Simulation summary

At the r2SCAN+rVV10 level, holmium-doped HfO₂, antipolar orthorhombic phase (Pbca), 12.5% of cation sites doped, 3.12% of oxygen sites vacant as compensation (stress-free, one quasi-random Hf28Ho4O62 cell) shows an average effective coordination number of Ho of 6.7, an average bond length lav of Ho of 2.283 Å, an average effective coordination number of Hf of 6.6, an average bond length lav of Hf of 2.126 Å, an average effective coordination number of O of 3.4 and an average bond length lav of O of 2.137 Å. According to rev-vdW-DF2, Co(Me-amd)2 adsorbed on Si-terminated CoSi2(111) precovered with 6.1 Co per nm² (1.49 nm² cell, Me-amd: N,N'-dimethylacetamidinate) (remark: this method missed its lab check on clean surfaces) has a ΔE_ads (negative for stable adsorption) of -4.16 eV.